At the ωB97X-D3(BJ) level, the transition state of the gas-phase oxygen transfer NbHCp2 + N2O → NbH(O)Cp2 + N2 (singlet path) shows a N-O distance (breaking bond) of 1.75 Å, a N-O Mayer bond order (breaking bond) of 0.54, a Nb-O distance (forming bond) of 1.94 Å and a Nb-O Mayer bond order (forming bond) of 1.25.